{"formula": "O vacancy in the vicinity of the a-InGaZnO₄/a-SiO₂ interface", "case": "site with 1 Ga and 2 Zn neighbors in amorphous InGaZnO₄, 2.2 Å away from interface 2", "xc": "DFT-HSE06", "remark": "one site in one model; the defect moves or rebonds away from this site", "net magnetic moment (spin only) in charge state +2 [Bohr magnetons]": 0.00, "minimum cross-vacancy Ga-Zn distance, q = +2 [Å]": 3.14}
{"formula": "regular silicon-silicon bond with extra oxygen close to the interface between SiO₂ and Si(001) (model 3)", "case": "Si side of interface 1, d = 1.6 Å", "xc": "DFT-HSE06", "remark": "one site in one model", "net magnetic moment (spin only) in charge state 0 [Bohr magnetons]": 0.00, "shortest bond distance from the O atom, to a neighbouring Si, charge state 0 [Å]": 1.641, "IAO partial charge on O (charge state 0) [e]": -0.91}